Calculations on tricarbonyl(trimethylenemethane)ruthenium adsorbed on a full inhibitor layer of methanesulfonic acid (bound by MeSO3H + OH* → CH3SO3* + H2O; 0.7 per nm²) on SiOCH, modeled as methylated amorphous SiO2 with 2.8 Si-CH3 and 1.4 OH per nm² (A = 1.45 nm² per cell) with r2SCAN+rVV10 (remark: one patch of a glass that a learned potential made; the slab may have a lower form) yield a d(H_ads–Si_surf), shortest of 2.92 Å, a Δz of the precursor's Ru from the undisturbed layer's top heavy atom, positive above it of 0.9 Å and a sum of the Bader net atomic charges over the adsorbed molecule of 0.00 e.